Q: What does r2SCAN+rVV10 give for the reaction O-H* + Hf(NMe2)4 → O-Hf(NMe2)3* + HNMe2 (first ligand exchange) on hydroxylated MgO(111) with 13.1 bridging OH per nm² (0.91 nm² cell)?
A: The Hf-O bond length of the newly formed bond in the product is 1.99 Å.